DFT results

| Crystal | Space group | Functional | Unscreened plasma energy of the conduction electrons [eV] | Lowest principal unscreened plasma frequency [eV] | Lowest plasmon energy [eV] | LSPR quality factor −ε′/ε″ (λ = 633 nm) | Solar-weighted absorptance of an optically thick sample [%] | Visible light transmittance of a 10 nm film [%] |
|---|---|---|---|---|---|---|---|---|
| tetragonal Ca₂MgPd₄As₃ | P4̄m2 | DFT-r2SCAN | 3.68 | 3.62 | 14.00 | 0.48 | 46 | 48 |
| La2YGa2 | P4/mbm | DFT-r2SCAN | 2.78 | 2.65 | 12.43 | 0.21 | 43 | 33 |